{"formula": "In2AlP2As", "sg": "#119", "case": "at 2 GPa", "xc": "r2SCAN meta-GGA", "(V − V_0)/V_0 [%]": -2.601}
{"formula": "Sr6Bi3IBr2", "sg": "#12", "case": "+4.5% biaxial strain in the (001) plane, other dimensions held", "xc": "DFT (PBEsol)", "computed minimum vertical band gap [eV]": 0.708}
{"formula": "ZrTi2S3Se3", "sg": "#156", "xc": "rVV10", "ΔH_f [eV atom⁻¹]": -1.30}
{"formula": "Cd2B", "sg": "#164", "case": "on the lattice of Mg2B", "xc": "SevenNet-0 (machine-learned potential)", "remark": "without LO-TO splitting", "highest phonon wavenumber at q = 0 (without LO–TO splitting) [cm-1]": 708}
{"formula": "AuSb", "sg": "#11", "xc": "HSE06 hybrid DFT", "computed VBM–CBM gap [eV]": 0.00}
{"formula": "HgZnS2", "sg": "Pna21", "case": "-1% biaxial strain in the (001) plane", "xc": "r2SCAN meta-GGA", "E_strained − E_unstrained [meV atom⁻¹]": 1.702, "direction-averaged in-plane stress σ_ip (positive for tension) [GPa]": -1.217}
{"formula": "Mg3BN3", "sg": "#123", "xc": "r2SCAN meta-GGA", "remark": "without LO-TO splitting", "highest phonon wavenumber at q = 0 (without LO–TO splitting) [cm-1]": 1778}
{"formula": "Mg2Cd3ZnO6", "sg": "#5", "xc": "HSE06 hybrid DFT", "atomic volume [Å^3/atom]": 17.0}